{"formula": "Y2TiPd9", "sg": "P4/mmm", "case": "neutral Y interstitial, 24-atom cell", "xc": "optB86b-vdW", "remark": "doubtful: the cell's symmetry or starting geometry may have kept it from a lower structure", "D(E) averaged from about 0.4 eV below to about 0.4 eV above EF [states/eV per atom]": 0.347}